GGA-PBE predicts that ordered In0.5Al0.5N (P3m1, trigonal) ((0001) plane strained biaxially by +1.5%, remaining dimensions unchanged) has a conduction-band effective mass of 0.13 m0.
PW91 predicts that wurtzite GaN has a conduction-band effective mass of 0.16 m0. When it is measured, the electron mass is 0.2 m_e (wurtzite, 300 K).
GGA-PBE predicts that ordered Mg0.5Zn0.5O (Cm, monoclinic) has a conduction-band effective mass of 0.26 m0.
GGA-PBE predicts that Li2O (Fm-3m, cubic) has a conduction-band effective mass of 0.52 m0.
revPBE predicts that ordered ZnS0.25Se0.5Te0.25 (P3m1, trigonal) has a conduction-band effective mass of 0.12 m0.
PBE+D4 predicts that Rb2CaH2Cl2 (P4/mmm) has a conduction-band effective mass of 0.90 m0.
GGA-PBEsol gives a sheet of BiSbSeTe2 (+3% uniaxial strain along a shortest lattice vector, other dimensions held) a conduction-band effective mass of 0.09 m0.
LAK predicts that ordered Sn0.5Si0.5O2 (P-42_1m, tetragonal) has a conduction-band effective mass of 0.31 m0.
DFT-LDA gives ordered Hf0.5Zr0.25Ti0.25S2 (P-42m, tetragonal) (pressure: 2.5 GPa) a conduction-band effective mass of 0.19 m0.
r2SCAN+rVV10 gives Ga3SeS2 (C2/m, monoclinic) ((010)-plane biaxial strain: +1.6%) a conduction-band effective mass of 0.19 m0.
GGA-PBEsol predicts that Cd3Mg4O7 (Imm2, orthorhombic) (+0.5% strain applied along the [010] axis) has a conduction-band effective mass of 0.24 m0.
GFN1-xTB (tight binding) predicts that GeSi2N4 (P2_1/m, monoclinic) (+4.5% shear deformation between [010] and [100]) has a conduction-band effective mass of 0.97 m0.